Calculated properties

Q: What does r2SCAN give for NaTaS2 [P63/mmc]?
A: The average volume per atom is 17.6 A^3/atom.

Task: estimate the r2SCAN+rVV10 result for Mg₃SbI₃ [Pm3̄m].
Answer: average volume per atom 29.9 A^3/atom